Q: What does PBEsol give for CGeMn$_3$ (Pm$\bar{3}$m, cubic)?
A: The density is 7.886 g/cm³, the mean distance to the nearest neighbour is 2.028 Å, the lattice constant a is 3.745 Å and the mean distance from the Ge site to its 12 nearest neighbours is 2.648 Å.

Q: What does optB88-vdW give for PtNi6 (R-3m) (spins ferromagnetic)?
A: The net moment is 0.6 μB per atom.

Q: What does HSE06@PBE give for Ga$_2$In$_6$S$_3$Se$_5$ (P3m1, trigonal) (uniaxial [1$\bar{1}$00] strain of +3%, laterally clamped)?
A: The calculated band gap is 0.8 eV.

Q: What does GFN1-xTB (tight binding) give for Al$_2$AsGaP$_2$ (P3m1, trigonal)?
A: The volume is 22 Å³ per atom.